K4CdAs2 (R-3m), at 4 GPa
functional: PBEsol
me*: 0.25 m_e